crystal  space group  system  method  result
CrVO$_4$-III  -  hafnium substitutional on vanadium, x_Hf = 16.7%  DFT (r2SCAN)  lattice constant a 5.612 Å; lattice constant b 8.301 Å; lattice constant c 6.017 Å; mean distance from the doped site to its 4 nearest neighbours 1.929 Å; change in volume per atom 1.256 %
orthorhombic YSc$_2$N$_3$  Pmmm  -  DFT (PBE)  lattice constant a 3.291 Å; lattice constant b 4.666 Å; lattice constant c 9.892 Å; density 4.828 g/cm³; mean distance to the nearest neighbour 2.302 Å; mean distance from Sc to its 6 nearest neighbours 2.318 Å